amorphous Si3N4 with 4.3 NH2 and 4.3 NH per nm², reaction Hacac → acac* + H* (by O-H scission, opening one of the surface's Si-N bonds; Hacac = acetylacetone (enol)), 1.16 nm² cell, gas at 10 Pa by transition-state theory on HSE06-D3(BJ)//r2SCAN+rVV10 (remark: r2SCAN+rVV10 missed its lab check on sticking probabilities; its edge-sharing tetrahedra may be unusually reactive; one patch of a glass that a learned potential made; the product can fall back, so it assumes a further step that takes 1 s; the slab has a lower form; with estimated vibrations) => log10 of the net rate per site in s⁻¹ at 150 °C, ignoring competing reactions -7.8, log10 of the net rate per site in s⁻¹ at 250 °C, ignoring competing reactions -9.1, log10 of the net rate per site in s⁻¹ at 350 °C, ignoring competing reactions -10.0, log10 of the net rate per site in s⁻¹ at 450 °C, ignoring competing reactions -10.7
bare W(110), reaction Hf(NEtMe)4 → C12H31HfN4* + H* (by C-H scission; Hf(NEtMe)4 = tetrakis(ethylmethylamido)hafnium) at a full inhibitor layer of acetylacetone (enol) (bound by Hacac → C5H7O2* + ½ H2; 2.7 per nm²), less one molecule per cell,, 1.48 nm² cell, gas at 10 Pa by transition-state theory on r2SCAN+rVV10 (remark: not checked against measurements; an unconfirmed saddle; assumes that the H is carried off; other bonds change too; with estimated vibrations) => log10 of the net rate per site in s⁻¹ at 150 °C, ignoring competing reactions -0.1, log10 of the net rate per site in s⁻¹ at 250 °C, ignoring competing reactions -1.5, log10 of the net rate per site in s⁻¹ at 350 °C, ignoring competing reactions -2.4
α-cristobalite SiO$_{2}$(101) slab with 4.9 Si-H terminations per nm² of surface, reaction MoOCl4 → MoOCl4* (with its Mo=O added across a bond of the surface's Si, which opens), in-plane cell area 1.63 nm², pressure of the gas 10 Pa by transition-state theory on HSE06-D3(BJ)//r2SCAN+rVV10 (remark: r2SCAN+rVV10 missed its lab check on sticking probabilities; the product can fall back, so it assumes a further step that takes 1 s; with estimated vibrations) => log10 of the net rate per site in s⁻¹ at 150 °C, ignoring competing reactions -20.8, log10 of the net rate per site in s⁻¹ at 250 °C, ignoring competing reactions -19.4, log10 of the net rate per site in s⁻¹ at 350 °C, ignoring competing reactions -18.5, log10 of the net rate per site in s⁻¹ at 450 °C, ignoring competing reactions -17.8
clean Ru(0001) surface, reaction [C2H5O]* + Ru(tmm)(CO)3 → [C2H5O]Ru(tmm)(CO)2* + CO (Ru(tmm)(CO)3 = tricarbonyl(trimethylenemethane)ruthenium) at a full inhibitor layer of ethanol (bound by EtOH → C2H5O* + ½ H2; 5.7 per nm²), in-plane cell area 1.57 nm², pressure of the gas 10 Pa by transition-state theory on rev-vdW-DF2//r2SCAN+rVV10 (remark: not checked against measurements; from a constrained structure, not a true saddle; the final products' energy is unknown; with estimated vibrations) => log10 of the net rate per site in s⁻¹ at 150 °C, ignoring competing reactions -43.9, log10 of the net rate per site in s⁻¹ at 250 °C, ignoring competing reactions -35.7, log10 of the net rate per site in s⁻¹ at 350 °C, ignoring competing reactions -30.2
amorphous HfO2 with 6.7 OH per nm², reaction O-H* + MoCl5 → O-MoCl4* + HCl at a full inhibitor layer of aniline (bound by aniline + OH* → C6H6N* + H2O; 4.2 per nm²), 1.19 nm² cell, gas at 10 Pa by transition-state theory on r2SCAN+rVV10 (remark: not checked against measurements; one patch of a glass that a learned potential made; the adsorbed precursor is ionized, so this holds only at about one per cell; with estimated vibrations) => log10 of the net rate per site in s⁻¹ at 250 °C, ignoring competing reactions -18.0, log10 of the net rate per site in s⁻¹ at 400 °C, ignoring competing reactions -14.5, log10 of the net rate per site in s⁻¹ at 550 °C, ignoring competing reactions -12.2
clean TiN(100), reaction [C5H4N]* + Mo(PhEt)2 → [C5H4N]Mo(PhEt)* + PhEt (Mo(PhEt)2 = bis(ethylbenzene)molybdenum) at a full inhibitor layer of pyridine (bound by pyridine → C5H4N* + ½ H2; 4.5 per nm²), less one molecule per cell,, in-plane cell area 1.78 nm², pressure of the gas 10 Pa by transition-state theory on rev-vdW-DF2//r2SCAN+rVV10 (remark: not checked against measurements; a spectator ligand has slipped on or left its metal; a structure isn't fully relaxed; from a constrained structure, not a true saddle; with estimated vibrations) => log10 of the net rate per site in s⁻¹ at 150 °C, ignoring competing reactions -25.9, log10 of the net rate per site in s⁻¹ at 250 °C, ignoring competing reactions -21.3, log10 of the net rate per site in s⁻¹ at 350 °C, ignoring competing reactions -18.1
amorphous Al2O3 with 7.2 OH per nm², reaction MoCl5 → MoCl4* + Cl* at a full inhibitor layer of (dimethylamino)dimethyl(octyl)silane (bound by SiMe2(nOct)(NMe2) + H* → SiC10H23* + C2H7N; 2.7 per nm²), less one molecule per cell,, 1.11 nm² cell, gas at 10 Pa by transition-state theory on optB88-vdW//r2SCAN+rVV10 (remark: not checked against measurements; energies may be too low, as the slab itself rearranged; from a constrained structure, not a true saddle; in the adsorbed product the ligand only bridges to the surface; one patch of a glass that a learned potential made; the product can fall back, so it assumes a further step that takes 1 s; the slab has a lower form; the top may be a constrained point on the way into the layer; with estimated vibrations) => log10 of the net rate per site in s⁻¹ at 250 °C, ignoring competing reactions -5.4, log10 of the net rate per site in s⁻¹ at 400 °C, ignoring competing reactions -7.3, log10 of the net rate per site in s⁻¹ at 550 °C, ignoring competing reactions -8.5
bare Cu(111), reaction Mo(CO)6 → Mo(CO)5* + CO*, 0.88 nm² cell, gas at 10 Pa by transition-state theory on rev-vdW-DF2//r2SCAN+rVV10 (remark: this method missed its lab check on sticking probabilities; no saddle was found; the product can fall back, so it assumes a further step that takes 1 s) => log10 of the net rate per site in s⁻¹ at 150 °C, ignoring competing reactions -0.1, log10 of the net rate per site in s⁻¹ at 250 °C, ignoring competing reactions -2.7, log10 of the net rate per site in s⁻¹ at 350 °C, ignoring competing reactions -4.3, log10 of the net rate per site in s⁻¹ at 450 °C, ignoring competing reactions -5.5
amorphous Ta$_{2}$O$_{5}$ film surface with an areal OH density of 4.7/nm², reaction Ru(tmm)(CO)3 → Ru(tmm)(CO)2* + CO (Ru(tmm)(CO)3 = tricarbonyl(trimethylenemethane)ruthenium) at a full inhibitor layer of (dimethylamino)trimethylsilane (bound by SiMe3(NMe2) + H* → SiC3H9* + C2H7N; 3.9 per nm²), less one molecule per cell,, in-plane cell area 1.27 nm², pressure of the gas 10 Pa by transition-state theory on HSE06-D3(BJ)//r2SCAN+rVV10 (remark: not checked against measurements; one patch of a glass that a learned potential made; the slab has a lower form; with estimated vibrations) => log10 of the net rate per site in s⁻¹ at 150 °C, ignoring competing reactions -20.9, log10 of the net rate per site in s⁻¹ at 250 °C, ignoring competing reactions -17.1, log10 of the net rate per site in s⁻¹ at 350 °C, ignoring competing reactions -14.5
clean Mo(110) surface, reaction SiMe2(nBu)(NMe2) → SiMe2(nBu)* + NMe2* (SiMe2(nBu)(NMe2) = butyl(dimethylamino)dimethylsilane), in-plane cell area 1.12 nm², pressure of the gas 10 Pa by transition-state theory on optB88-vdW//r2SCAN+rVV10 (remark: r2SCAN+rVV10 missed its lab check on sticking probabilities; crowded by its periodic images; the product can fall back, so it assumes a further step that takes 1 s; with estimated vibrations) => log10 of the net rate per site in s⁻¹ at 150 °C, ignoring competing reactions 4.1, log10 of the net rate per site in s⁻¹ at 250 °C, ignoring competing reactions 3.4, log10 of the net rate per site in s⁻¹ at 350 °C, ignoring competing reactions 0.2, log10 of the net rate per site in s⁻¹ at 450 °C, ignoring competing reactions -2.1
AlN(0001) with 0.75 ML NH$_{2}$ + 0.25 ML NH$_{3}$ on the surface Al atoms, reaction NH2* + BuPO3H2 → O2P(OH)Bu* + NH3 (BuPO3H2 = butylphosphonic acid), in-plane cell area 1.00 nm², pressure of the gas 10 Pa by transition-state theory on r2SCAN+rVV10 (remark: this method missed its lab check on sticking probabilities; a higher saddle may lie on the way; the polar slab has an unscreened field; with estimated vibrations) => log10 of the net rate per site in s⁻¹ at 150 °C, ignoring competing reactions -26.0, log10 of the net rate per site in s⁻¹ at 250 °C, ignoring competing reactions -21.6, log10 of the net rate per site in s⁻¹ at 350 °C, ignoring competing reactions -18.5, log10 of the net rate per site in s⁻¹ at 450 °C, ignoring competing reactions -16.3
hydroxylated m-ZrO$_{2}$(-111) with 4.5 bridging OH/nm², reaction O-H* + HfCl4 → O-HfCl3* + HCl at a full inhibitor layer of bis(dimethylamino)dimethylsilane (bound by SiMe2(NMe2)2 + H* → SiC4H12N* + C2H7N; 2.3 per nm²), in-plane cell area 1.33 nm², pressure of the gas 10 Pa by transition-state theory on r2SCAN+rVV10 (remark: not checked against measurements; a higher saddle may lie on the way; from a constrained structure, not a true saddle; other bonds change too; the reference layer relaxed to a lower form; the true top may be higher; with estimated vibrations) => log10 of the net rate per site in s⁻¹ at 150 °C, ignoring competing reactions -27.5, log10 of the net rate per site in s⁻¹ at 250 °C, ignoring competing reactions -22.4, log10 of the net rate per site in s⁻¹ at 350 °C, ignoring competing reactions -18.8